Computed values

Calculations on the reaction Ru(tmm)(CO)3 → C7H5O3Ru* + H* (by C-H scission; Ru(tmm)(CO)3 = tricarbonyl(trimethylenemethane)ruthenium) at a full inhibitor layer of benzenethiol (bound by PhSH → C6H5S* + ½ H2; 1.9 per nm²) on clean Ru(0001) surface (1.57 nm² of surface per supercell) with rev-vdW-DF2//r2SCAN+rVV10 (remark: not checked against measurements; the inhibitors move aside, over an unknown barrier) yield a reaction energy to the adsorbed products, relative to the separated reactants of -0.15 eV.

With HSE06-D3(BJ)//r2SCAN+rVV10, we obtain for tricarbonyl(trimethylenemethane)ruthenium adsorbed on a full inhibitor layer of (dimethylamino)dimethyl(octyl)silane (bound by SiMe2(nOct)(NMe2) + H* → SiC10H23* + C2H7N; 2.8 per nm²) on amorphous SiO2 with 4.1 OH per nm² (1.45 nm² cell) (remark: not checked against measurements; one patch of a glass that a learned potential made; the slab has a lower form) an energy of molecular adsorption, with negative values meaning bound of -0.74 eV.

With transition-state theory on optB88-vdW//r2SCAN+rVV10, we obtain for the reaction [C4H10O3P]H* + HfI4 → [C4H10O3P]HfI3* + HI at a full inhibitor layer of butylphosphonic acid (bound by BuPO3H2 + OH* → PC4H10O3* + H2O; 3.3 per nm²) on a-HfO2 (6.7 OH/nm²) (surface cell area 1.19 nm², p = 10 Pa) (remark: not checked against measurements; from a constrained structure, not a true saddle; one patch of a glass that a learned potential made; the top may be a constrained point on the way into the layer; with estimated vibrations) a log10 of the rate constant of the reverse reaction in s⁻¹ at 250 °C of 7.0.

With transition-state theory on r2SCAN+rVV10, we obtain for the reaction Mo(CO)6 → Mo(CO)5* + CO* at a full inhibitor layer of methanesulfonic acid (bound by MeSO3H → CH3SO3* + ½ H2; 5.6 per nm²) on clean (100) surface of TiN (surface cell area 1.78 nm², p = 10 Pa) (remark: not checked against measurements; from a constrained structure, not a true saddle; its electronic state is in doubt; the final products' energy is unknown; with estimated vibrations) a log10 of the net rate per site in s⁻¹ at 150 °C, ignoring competing reactions of -79.6, a log10 of the net rate per site in s⁻¹ at 250 °C, ignoring competing reactions of -64.8 and a log10 of the net rate per site in s⁻¹ at 350 °C, ignoring competing reactions of -54.6.

With r2SCAN+rVV10, we obtain for the reaction [C3H2N2]H* + Hf(NMe2)4 → [C3H2N2]Hf(NMe2)3* + HNMe2 (Hf(NMe2)4 = tetrakis(dimethylamido)hafnium) at a full inhibitor layer of imidazole (bound by imidazole → C3H3N2* + ½ H2; 6.1 per nm²) on clean W(110) surface (1.48 nm² of surface per supercell) a d_short(H-N) of the reacting pairs at the TS of 1.02 Å, a longer reacting H-N distance at the transition state of 2.30 Å, a d_short(Hf-N) of the reacting pairs at the TS of 2.49 Å and a longer reacting Hf-N distance at the transition state of 2.58 Å.

Calculations on tetrakis(dimethylamido)hafnium adsorbed on a full inhibitor layer of 1,3-diisopropylimidazol-2-ylidene (bound by IiPr → IiPr*; 1.3 per nm²) on clean Cu(111) surface (surface cell area 1.48 nm², p = 10 Pa) with transition-state theory on rev-vdW-DF2//r2SCAN+rVV10 (remark: not checked against measurements; with estimated vibrations) yield a base-10 logarithm of the equilibrium fractional coverage of the intact adsorbate at 250 °C, without reactions of -9.1.